Sr2AsBr [R-3m]; PET-OMAD-S (machine-learned potential); average volume per atom: 31.9 A^3/atom
Pd₆CuAu₂Zn₃ [Cmmm, no. 65], at 20 GPa; LDA (VWN); calculated band gap: 0.00 eV